DFT results

C<sub>7</sub>H<sub>3</sub>F<sub>3</sub>O<sub>2</sub> [P2<sub>1</sub>/c, monoclinic] by r²SCAN+rVV10 → shortest H–O bond length 1.02 Å, shortest C–H bond length 1.08 Å, shortest C–O bond length 1.24 Å, shortest C–F bond length 1.33 Å, shortest C–C bond length 1.38 Å
LiZrRhGe [F-43m, cubic] by DFT-r2SCAN → shortest Li–Ge bond length 2.69 Å, shortest Li–Zr bond length 2.69 Å, shortest Zr–Rh bond length 2.69 Å
Sn<sub>2</sub>OF<sub>2</sub> [C2/m, monoclinic] by r²SCAN+rVV10 → shortest Sn–O bond length 2.06 Å, shortest Sn–F bond length 2.14 Å
Ca<sub>7</sub>Bi<sub>3</sub>N<sub>2</sub> [I4/mmm, tetragonal] by r²SCAN+rVV10 → shortest Ca–N bond length 2.42 Å, shortest Ca–Bi bond length 3.25 Å
C<sub>6</sub>H<sub>9</sub>ClINO [P2<sub>1</sub>/c, monoclinic] by r²SCAN+rVV10 → shortest H–O bond length 0.98 Å, shortest H–N bond length 1.04 Å, shortest C–H bond length 1.08 Å, shortest C–C bond length 1.39 Å, shortest C–I bond length 2.10 Å, shortest H–Cl bond length 2.14 Å
CaHf<sub>2</sub>Pd<sub>9</sub> [P4/mmm, tetragonal] by DFT-r2SCAN → shortest Hf–Pd bond length 2.74 Å, shortest Pd–Pd bond length 2.79 Å, shortest Ca–Pd bond length 2.84 Å
GdNb<sub>6</sub>Cl<sub>18</sub> [R-3, rhombohedral] by r²SCAN+rVV10 → shortest Nb–Cl bond length 2.44 Å, shortest Gd–Cl bond length 2.67 Å
La<sub>4</sub>CO<sub>2</sub>S [P2/m, monoclinic] by DFT-r2SCAN → shortest La–O bond length 2.61 Å, shortest La–C bond length 2.68 Å, shortest La–S bond length 2.83 Å
MnPd<sub>3</sub>Zn<sub>12</sub> [P4/mmm, tetragonal] by DFT-r2SCAN → shortest Zn–Zn bond length 2.67 Å, shortest Pd–Zn bond length 2.68 Å, shortest Mn–Zn bond length 2.69 Å
BaNiRhP2 [I-4m2] by DFT-r2SCAN → shortest Ni–P bond length 2.30 Å, shortest Rh–P bond length 2.30 Å, shortest Ba–P bond length 3.39 Å
CuMgZnF<sub>6</sub> [P4<sub>2</sub>nm, tetragonal] by r²SCAN+U → shortest Cu–F bond length 1.93 Å, shortest Mg–F bond length 1.94 Å, shortest Zn–F bond length 1.97 Å
ScMgHfFe [P4mm, tetragonal] by DFT-r2SCAN → shortest Hf–Fe bond length 2.65 Å, shortest Sc–Fe bond length 2.80 Å, shortest Mg–Hf bond length 3.19 Å
Sc<sub>2</sub>Co<sub>12</sub>As<sub>7</sub> [P-6, hexagonal] by DFT-r2SCAN → shortest Co–As bond length 2.23 Å, shortest Sc–As bond length 2.84 Å
KAgUTe3 [Cmcm] by r²SCAN+rVV10 → shortest Ag–Te bond length 2.76 Å, shortest U–Te bond length 3.09 Å, shortest K–Te bond length 3.53 Å
Sc<sub>4</sub>Pd<sub>2</sub>Zn<sub>5</sub> [P2/m, monoclinic] by DFT-r2SCAN → shortest Zn–Zn bond length 2.53 Å, shortest Pd–Zn bond length 2.64 Å, shortest Sc–Pd bond length 2.68 Å
NiV2O6 [P42/mnm] by r²SCAN+U → shortest V–O bond length 1.82 Å, shortest Ni–O bond length 2.02 Å
Ag<sub>6</sub>CuF<sub>12</sub> [R-3, rhombohedral] by DFT-r2SCAN → shortest Cu–F bond length 1.91 Å, shortest Ag–F bond length 2.16 Å
LuPd<sub>5</sub>P [P4/mmm, tetragonal] by DFT-r2SCAN → shortest Pd–P bond length 2.44 Å, shortest Lu–Pd bond length 2.82 Å
SbPO<sub>2</sub>F<sub>6</sub> [P-1, triclinic] by r²SCAN+rVV10 → shortest P–O bond length 1.50 Å, shortest P–F bond length 1.51 Å, shortest Sb–F bond length 1.86 Å
Ni<sub>2</sub>PtSe<sub>4</sub> [Fd-3m, cubic] by DFT-r2SCAN → shortest Ni–Se bond length 2.41 Å, shortest Pt–Se bond length 2.43 Å
Ti<sub>2</sub>VIr<sub>5</sub> [Pbam, orthorhombic] by DFT-r2SCAN → shortest V–Ir bond length 2.55 Å, shortest Ti–Ir bond length 2.64 Å
lithium niobate [P2<sub>1</sub>/c, monoclinic] by DFT-r2SCAN → shortest Nb–O bond length 1.81 Å, shortest Li–O bond length 1.90 Å
KNa<sub>2</sub>CrO<sub>4</sub> [I222, orthorhombic] by r²SCAN+U → shortest Cr–O bond length 1.71 Å, shortest Na–O bond length 2.28 Å, shortest K–O bond length 2.80 Å
Fe4BiSb12 [Im-3] by DFT-r2SCAN → shortest Fe–Sb bond length 2.60 Å, shortest Bi–Sb bond length 3.45 Å
TaNbW [Fmm2, orthorhombic] by DFT-r2SCAN → shortest Ta–W bond length 2.75 Å, shortest Nb–W bond length 2.77 Å
RbNiIO<sub>6</sub> [P312, trigonal] by DFT-r2SCAN → shortest Ni–O bond length 1.87 Å, shortest I–O bond length 1.89 Å, shortest Rb–O bond length 2.86 Å
Ag3OsI2F6 [C2/m] by DFT-r2SCAN → shortest Os–F bond length 1.89 Å, shortest Ag–I bond length 2.70 Å
Ca<sub>2</sub>Mg<sub>3</sub>Au<sub>2</sub>In [Cm, monoclinic] by DFT-r2SCAN → shortest Mg–Au bond length 2.76 Å, shortest Au–In bond length 2.90 Å, shortest Ca–Au bond length 3.02 Å
MoNiPt<sub>4</sub> [P2/c, monoclinic] by DFT-r2SCAN → shortest Mo–Pt bond length 2.69 Å, shortest Ni–Pt bond length 2.69 Å
Hf4AuC2Sb [P-6m2] by DFT-r2SCAN → shortest Hf–C bond length 2.28 Å, shortest Hf–Au bond length 2.93 Å, shortest Hf–Sb bond length 2.99 Å
Mg4RhPdSi2 [P-6m2] by DFT-r2SCAN → shortest Pd–Si bond length 2.44 Å, shortest Rh–Si bond length 2.44 Å, shortest Mg–Mg bond length 2.80 Å, shortest Mg–Si bond length 2.81 Å
Hf<sub>3</sub>ZrNi<sub>2</sub> [Cmcm, orthorhombic] by DFT-r2SCAN → shortest Ni–Ni bond length 2.61 Å, shortest Hf–Ni bond length 2.69 Å, shortest Zr–Ni bond length 2.79 Å